Calculated properties

MS-PBEl run on Ti2AlN (space group P63/mmc), (10-10) surface, 12.8 Å film (remark: doubtful: it includes the strain energy of another functional's geometry) finished: surface energy γ = 2.71 J/m2
LDA run on ordered PbS0.6Se0.2Te0.2 (space group Imm2, orthorhombic), (100)-oriented surface, 6.4 Å thick film (remark: doubtful: it includes the strain energy of another functional's geometry) finished: surface energy γ = 0.67 J/m2
EAM (force field) run on Au5Ag (space group P-62m, hexagonal), (10-10)-oriented surface, 8.6 Å thick film finished: surface energy γ = 1.21 J/m2
r²SCAN+SOC run on HfNb2MoC4 (space group C2/m, monoclinic), (010)-oriented surface, 6.3 Å thick film (remark: doubtful: it includes the strain energy of another functional's geometry) finished: surface energy γ = 3.05 J/m2
mBEEF run on NbNiSn (space group F-43m, cubic), (110)-oriented surface, 10.5 Å thick film (remark: doubtful: it includes the strain energy of another functional's geometry) finished: surface energy γ = 1.49 J/m2
r2SCAN run on Fe3Co2Ni (space group P3m1, trigonal), (11-20)-oriented surface, 6.1 Å thick film (remark: not the ground state) finished: surface energy γ = 2.37 J/m2
LDA run on VCr5 (space group Cmmm, orthorhombic), (010)-oriented surface, 12.0 Å thick film (remark: doubtful: it includes the strain energy of another functional's geometry) finished: surface energy γ = 3.81 J/m2
LDA run on Mg4ScZn5 (space group P4/mmm, tetragonal), (101)-oriented surface, 12.8 Å thick film (remark: doubtful: it includes the strain energy of another functional's geometry) finished: surface energy γ = 1.20 J/m2
vdW-DF2 run on AuSnSbTe3 (space group P21/m), (010) surface, 8.6 Å film (remark: doubtful: it includes the strain energy of another functional's geometry) finished: surface energy γ = 0.14 J/m2
SevenNet-0 (machine-learned potential) run on PbSnO3 (lead metastannate) (space group R-3, rhombohedral), (11-20)-oriented surface, 10.9 Å thick film finished: surface energy γ = 0.54 J/m2
r²SCAN+D3(BJ) run on Ti2V4W3 (space group P-3m1, trigonal), (11-20)-oriented surface, 8.7 Å thick film (remark: doubtful: it includes the strain energy of another functional's geometry) finished: surface energy γ = 3.18 J/m2
HSE06 run on Sc2Zr3N4 (space group P-3m1), (10-10) surface, 8.3 Å film (remark: doubtful: it includes the strain energy of another functional's geometry) finished: surface energy γ = 2.57 J/m2
LDA run on B4NP2As (space group Cm, monoclinic), (010)-oriented surface, 7.6 Å thick film (remark: doubtful: it includes the strain energy of another functional's geometry) finished: surface energy γ = 0.60 J/m2
PBEsol run on TiV2Mo (space group F-43m, cubic), (110)-oriented surface, 8.6 Å thick film finished: surface energy γ = 2.43 J/m2
BEEF-vdW run on RuCuAl2 (space group Fm-3m), (110) surface, 6.3 Å film (remark: doubtful: it includes the strain energy of another functional's geometry) finished: surface energy γ = 1.48 J/m2
r²SCAN+D4 run on CdZn4S4Se (space group I-4m2), (100) surface, 5.8 Å film finished: surface energy γ = 0.64 J/m2
HSE06 run on Pt4Cu3 (space group I4/mmm, tetragonal), (100)-oriented surface, 6.8 Å thick film (remark: doubtful: it includes the strain energy of another functional's geometry) finished: surface energy γ = 1.73 J/m2
WC run on TaPdZn2 (space group P4/mmm), (110) surface, 10.1 Å film (remark: doubtful: it includes the strain energy of another functional's geometry) finished: surface energy γ = 1.92 J/m2
PET-MAD-S 1.6 (machine-learned potential) run on TiSnS4 (space group Imma, orthorhombic), (110)-oriented surface, 7.5 Å thick film finished: surface energy γ = 0.44 J/m2
LDA run on PtCu3 (space group P6_3/mmc, hexagonal), (0001)-oriented surface, 8.4 Å thick film (remark: doubtful: it includes the strain energy of another functional's geometry) finished: surface energy γ = 1.84 J/m2
PET-OMat-S (machine-learned potential) run on TiMnIrGe (space group F-43m), (110) surface, 6.3 Å film finished: surface energy γ = 1.78 J/m2
r2SCAN run on Nb2MoGe6 (space group C222), (001) surface, 6.7 Å film finished: surface energy γ = 1.78 J/m2
SevenNet-0+D3(BJ) (machine-learned potential) run on CsBr2 (space group I4/mmm, tetragonal), (110)-oriented surface, 3.4 Å thick film finished: surface energy γ = 0.12 J/m2
r²SCAN+SOC run on LaCN2F (space group Cmcm), (100) surface, 5.8 Å film (remark: doubtful: it includes the strain energy of another functional's geometry) finished: surface energy γ = 0.86 J/m2